Simulation summary

Task: estimate the optB88-vdW result for Al8PAs3Sb4 (C2, no. 5).
Answer: hole mass (harmonic mean over directions) 0.261 m_e